Simulation summary

r²SCAN ΔSCF on r²SCAN+rVV10 geometries predicts that a surface O atom (bonded to 3 Hf, and to Al of the adsorbate; 1.3 Å below the adsorbate-free surface's top heavy atom) beside intact adsorbed AlMe2(OiPr) on hydroxylated monoclinic HfO2(-111) surface (2.3 terminal OH/nm², 2.3 bridging OH/nm²) (coverage = 0.76/nm2) (remark: its lab check passed, but had no case like this) has a core-level O 1s binding energy (from the vacuum level of the adsorbate-free surface, calibrated to one measured line) of 535.18 eV, a core-level O 1s binding-energy shift (relative to the substrate's own line) of -0.03 eV, an initial-state part of the O 1s shift (relative to the substrate's own line) of -0.27 eV and a final-state (screening) part of the O 1s shift (relative to the substrate's own line) of 0.24 eV.
DFT-r2SCAN predicts that a Ga atom (bonded to 4 O; 3.86 Å from the defect) at an O vacancy (charge 0; the missing O was bonded to 2 In and 1 Zn; nearest metals Zn at 1.6 Å, In at 1.9 Å, In at 1.9 Å, Ga at 3.3 Å and Zn at 3.6 Å) in amorphous InGaZnO4 generated with a cooling rate of 3 K/ps (remark: not checked against measurements; a learned potential made the glass; with the core hole its sign may differ) has an initial-state Ga 1s binding-energy shift (relative to its element's mean in the defect-free film) of 0.01 eV and an initial-state Ga 1s binding-energy shift (relative to the same atom without the defect) of 0.01 eV.
PBE0-D3(BJ)//ωB97X-D3(BJ) predicts that the gas-phase dissociative ionization e⁻ + AlH(nBu) → Al(nBu)⁺ + H + 2 e⁻ (remark: not checked against measurements) has a thermochemical threshold energy at 0 K of 9.08 eV.
LAK + defect scattering theory predicts that the chlorine interstitial in Ru2Al3 (#139) (remark: not checked against measurements) has a residual resistivity in the dilute limit (averaged over directions) of 58.8 μΩ cm per at.%.